Computed values

When TiAlC2 [P4/mmm] (on the lattice of HfAlC2) is calculated with hybrid DFT (HSE06), the DOS within ~0.2 eV of EF is 0.407 states/eV per atom and the mean Fermi speed is 5.709 10⁵ m/s.
When ordered ScP₀.₂₅As₀.₇₅ [Cmmm] (-3% axial strain in the [010] direction) is calculated with optB88-vdW, the DOS within ~0.2 eV of EF is 0.135 states/eV per atom.
We ran AM05 on ordered Sn₀.₃₇₅Si₀.₁₂₅Ge₀.₅ [Cm] (-3% axial strain in the [001] direction) and found that its DOS within ~0.2 eV of EF is 0.105 states/eV per atom.
We ran rVV10 on TaSnSSe3 [P3m1] (+4.5% shear strain between [11-20] and [1-100]) and found that its DOS within ~0.2 eV of EF is 0.419 states/eV per atom, its energy relative to the unstrained structure is 6.390 meV atom⁻¹ and its shear component of the stress tensor is 1.852 GPa.